DFT results

Q: What does HSE06+D3(BJ) give for α-nitrogen (N) (shear strain of +2.25% between the [001] and [110] directions) (remark: doubtful)?
A: The harmonic mean of the directional hole effective masses is 8.401 mₑ.

Task: estimate the PBEsol result for monoclinic MgTiSi2O7 (space group C2, no. 5) (remark: doubtful).
Answer: CBM effective mass 4.71 mₑ

Task: estimate the DD-RSH-CAM result for tetragonal magnesium acetylide (MgC2) (space group P4_2/mnm, no. 136).
Answer: threshold energy for strong absorption (10 per micrometer) 6.452 eV, R at 589 nm 10.62 %, real refractive index (589 nm) 1.967, k at 589 nm 0.000, real refractive index (193 nm) 2.751 and k at 193 nm 0.149

Q: What does rVV10 give for cubic WCo7 (space group Fm-3m, no. 225)?
A: The volume is 11.6 Å³/atom.

Q: What does PET-OMat-S (machine-learned potential) give for Ti5W2 (space group I4/mmm)?
A: The c44 is 52.54 GPa, the Hill-averaged Poisson ratio is 0.363, the longitudinal sound speed in the polycrystalline material is 4.462 km s⁻¹, the S-wave velocity of the polycrystalline material is 2.069 km s⁻¹ and the Debye temperature (elastic) is 270.3 K.

Q: What does r²SCAN give for Y2Ni2CGe2 (space group C2/m)?
A: The ΔE_f is -0.67 eV/atom.

Task: estimate the r²SCAN result for orthorhombic Fe4Co2PtNi3 (space group Amm2, no. 38) (pressure: 6 GPa).
Answer: volume 11.3 Å³/atom

Task: estimate the HSE06 result for rhombohedral Ca4HgPb2 (space group R-3m, no. 166) (remark: doubtful: so small a gap may close between the k-points).
Answer: calculated band gap 0.09 eV

Q: What does HSE06 give for SrRuTeO6 (space group P312)?
A: The ΔE_f is -1.66 eV/atom.

Q: What does r²SCAN give for MnFePdNi9 (space group P4mm)?
A: The magnetic moment is 1.10 μB per atom.

Task: estimate the r2SCAN-L result for Sc2Pd2Pb (space group P4/mbm) (remark: doubtful).
Answer: electronic density of states near the Fermi level (within about 0.2 eV) 0.503 states/eV per atom

Q: What does r²SCAN give for orthorhombic SrPbHf2O6 (space group Imm2, no. 44)?
A: The volume is 13.7 Å³/atom.